Crystal; Space group; Theory; Result
VAg2O3F; P2_1/c; DFT-r2SCAN; "electrons per atom (filled shells, F 2p) 5.7; band centre from the valence band top (filled shells, F 2p) -3.93 eV"
V6GaAl; Amm2; DFT-r2SCAN; "electrons per atom (filled shells, V 3d) 4.0; band centre from the Fermi level (filled shells, V 3d) -1.46 eV; electrons per atom (filled shells, Ga 4s) 1.2; band centre from the Fermi level (filled shells, Ga 4s) -7.15 eV; electrons per atom (filled shells, Ga 4p) 2.7; band centre from the Fermi level (filled shells, Ga 4p) -2.80 eV"